[r2SCAN] amorphous InGaZnO4 of low density (5.53 g/cm³), O atom (bonded to 1 In and 2 Ga; 2.92 Å from the defect) at interstitial H (charge -1; as H on metal; nearest metals In at 1.8 Å, In at 2.3 Å, Ga at 3.2 Å, Zn at 3.5 Å and Ga at 3.5 Å) (remark: not checked against measurements; a learned potential made the glass; usually not the lowest form at this charge; without the cell's charged background, about 0.2 eV higher per unit of positive charge; with the core hole its sign may differ): O 1s binding energy shift without final-state effects, relative to the O average in the defect-free film = 0.30 eV, O 1s binding energy shift without final-state effects, relative to the same atom in the absence of the defect = -0.40 eV
[PBEsol ΔSCF on r2SCAN+rVV10 geometries] low-cristobalite SiO2 (101) facet terminated by single silanols at 4.9/nm², Hf atom (in Cl3Hf; bonded to 3 Cl, and to 2 O of the surface) of the adsorbed product of the step O-H* + HfCl4 → O-HfCl3* + HCl, θ = 0.61 nm⁻² (remark: its lab check passed, but had no case like this; its calibration, in a metal, may not carry over; the product may have lower forms; less sure for a transition metal in a compound): Hf 4f7/2 core ionization energy (relative to the vacuum level of the surface with no adsorbate, calibrated using one experimental peak) = 22.84 eV